Calculations on SiH3 adsorbed on Si-terminated C54-TiSi2(111) precovered with 5.9 I per nm² (1.36 nm² cell) with rev-vdW-DF2 (remark: the surface itself rearranges; the layer has a lower arrangement that the search missed) yield a nearest-neighbor distance from adsorbate Si to surface Si of 2.40 Å, a shortest Si–Ti bond length between adsorbate and surface of 2.58 Å, a shortest H–Ti bond length between adsorbate and surface of 1.81 Å and a maximum Si–H bond distance in the adsorbate of 1.69 Å.